Computed values

Cu in Fm-3m, Mn-N pair (Mn on Cu's site and interstitial N), 108-site supercell, 4.05 Å apart, sharing 1 host neighbour, N beside 6 Cu | DFT (r2SCAN) | local magnetic moment on Mn: 3.92 Bohr magnetons | local magnetic moment on N: 0.00 Bohr magnetons